DFT results

indium monoarsenide in Imm2, silicon substitutional on indium, +2.25% (110) epitaxial strain, dopant fraction 1/16; r2SCAN+D4; theoretical gap between filled and empty levels: 0.000 eV
GeSi5 in P-1, carbon substitutional on germanium, site fraction 1/4; GFN1-xTB (tight binding); theoretical gap between filled and empty levels: 0.048 eV
HfZrSe3S3 in Pm, phosphorus substitutional on sulfur (site 3 of 3), site fraction 1/12; PBE+D3(BJ) (remark: doubtful: the moment doesn't fit the electron count, so bands are partly filled on this k-mesh); theoretical gap between filled and empty levels: 0.000 eV
zinc iron oxide in I41/amd; PBEsol; theoretical gap between filled and empty levels: 0.000 eV